amorphous oxide with a metal composition of In:Ga:Zn = 1:3:6, Zn atom (bonded to 4 O at 1.89 to 2.10 Å) (the higher in coupling of 2 such), quenched structure 8, no defects by r2SCAN (remark: such values missed their lab check; a learned potential made the glass) → quadrupole coupling C_Q of ⁶⁷Zn 31.8 MHz, field-gradient asymmetry η 0.72
elemental tantalum in Im-3m, P_i center, energetically preferred site, P with 6 neighboring Ta by r2SCAN → vibrational energy ħω of P in the fixed host (lowest of three modes) 48 meV, vibrational energy ħω of P in the fixed host (middle of three modes) 48 meV, vibrational energy ħω of P in the fixed host (highest of three modes) 70 meV
sapphire (aluminum(III) oxide), Ge_Al-O_i associate, charge-state-specific ground-state geometry by r2SCAN (remark: not checked against measurements) → transition level above valence band (-1/-3) 5.24 eV, pressure coefficient of the transition level's height above the valence band (-1/-3) 45 meV/GPa, pressure coefficient of the transition level's depth below the conduction band (-1/-3) 5 meV/GPa
HfF4 (amorphous), reaction Hf(OCH3)3* + F* + Si(CH3)3(OCH3)(g) → Hf(OCH3)4* + SiF(CH3)3(g) at a top Hf atom (originally bonded to 6 F), 1.39 nm² surface cell by rev-vdW-DF2//r2SCAN+rVV10 (remark: not checked against measurements; a state may be metastable; one site of one small amorphous model) → reaction energy of the ligand's uptake 0.00 eV